Task: estimate the HSE06@PBE result for tetragonal ZrSi$_{5}$N$_{8}$ [I-4] (ε$_{biax}$ = -0.75% in the (001) plane).
Answer: theoretical E$_{gap}$ 4.8 eV